Calculated properties

1. Si3CGe2 (space group Imm2), P substituting for Ge, 25% P: DFT (PBE) density of states within about 0.4 eV of the Fermi energy 0.149 states/eV per atom
2. 1T-HfSe2 (space group P-3m1), sheet, 4 layers: DFT-LDA VBM depth below vacuum 5.62 eV
3. Cd5S3SeTe (11-20) surface (space group R3m), 6.4 Å film: r2SCAN meta-GGA VBM depth below vacuum 5.86 eV
4. Fe2CoNi (space group P4/mmm): MACE-MPA-0 (machine-learned potential) V/N 11.7 Å³/atom
5. CoAg (space group P-6m2), (11-20) surface, 5.3 Å film: DFT (PBEsol) work function 4.41 eV
6. CdHgSSe (11-20) surface (space group R3m), 6.4 Å film: DFT (PBEsol) surface formation energy 0.31 J m-2
7. HfV2TiO8 (space group Pmmm): DFT (PBEsol) (remark: doubtful) density of states within about 0.4 eV of the Fermi energy 0.412 states/eV per atom, spin polarization P close to the Fermi level 93.83 %
8. CdHgTe2 (11-20) surface (space group P3m1), 4.6 Å film: HSE06 hybrid DFT conduction band minimum below the vacuum level 3.26 eV